Simulation summary

wulfenite (MoO₄Pb) [I4₁/a] was studied in r2SCAN, with polar phonons by Feynman's polaron, where its mass of the holes' large polaron equals 4.089 mₑ.